First-principles data

According to r2SCAN meta-GGA, Ca3SbBr3 (space group Pm-3m) has an average electron effective mass of 0.42 mₑ.
According to r2SCAN meta-GGA, Ca2InSbO6 (space group C2/m) has an average electron effective mass of 0.38 mₑ.
According to DFT (PBEsol), AlIrLi2O4 (space group P2/m) has an average electron effective mass of 0.98 mₑ.
According to DFT (PBEsol), ordered Cs0.75Rb1.25Se (space group Pm) has an average electron effective mass of 0.27 mₑ.
At the DFT-LDA level, Ag3LiS2 (space group R-3m) shows an average electron effective mass of 0.38 mₑ.
At the r²SCAN+D3(BJ) level, AsNa2O8PSr2 (space group Amm2) shows an average electron effective mass of 0.49 mₑ.
According to DFT (PBEsol), Ba8P4SO (space group C2/m) (remark: doubtful) has an average electron effective mass of 0.49 mₑ.
At the r2SCAN meta-GGA level, Ca3Se4Sn (space group Cmmm) (remark: doubtful) shows an average electron effective mass of 0.44 mₑ.